NaSH (space group No. 11) | PBEsol+D3(BJ) | average volume per atom: 15.5 Å3/atom